DFT results

Task: estimate the PBEsol result for KLaSn2O6 (P4/mmm) (remark: doubtful).
Answer: bulk elastic modulus 157 GPa

Task: estimate the r2SCAN result for TiN.
Answer: density of states within about 0.2 eV of the Fermi energy 0.414 states/eV per atom, average Fermi velocity 7.202 10⁵ m/s, GH 204.3 GPa, Young's modulus E in the Hill approximation 499.6 GPa, C11 626.9 GPa and C12 137.0 GPa
Experimentally, it has a shear modulus of 176.2 GPa, a Young's modulus of 440 GPa, a C11 of 625 GPa (cubic) and a C12 of 165 GPa (cubic).

Task: estimate the optB86b-vdW result for MoSeTe (#160) (+2.4% biaxial strain in the (0001) plane).
Answer: volume 23.4 Å3/atom

Task: estimate the r2SCAN+rVV10 result for ordered AsSbS₁.₅Te₁.₅ (#12).
Answer: theoretical min. direct gap 0.296 eV

Q: What does MACE-MPA-0+D3(BJ) (machine-learned potential) give for MgZn2O3 (P3m1) (P3m1 order with 33% unlike pairs)?
A: The volume is 12.0 Å3/atom.

Task: estimate the LDA result for ordered Ge₀.₃Si₀.₇ (#160) (remark: doubtful: it includes the strain energy of another functional's geometry).
Answer: ΔEf 0.01 eV/atom

Task: estimate the PBE result for Al₂Ni (#139).
Answer: mass density 4.614 g/cm³, average nearest-neighbor distance 2.550 Å, a 3.185 Å, lattice parameter c 7.996 Å and avg. NN distance at the Ni site (8 neighbors) 2.584 Å

Task: estimate the PET-MAD-S 1.6 (machine-learned potential) result for CuBaTeF (#129).
Answer: lowest q = 0 optical phonon frequency ν_opt (minus sign if imaginary) 28.11 cm⁻¹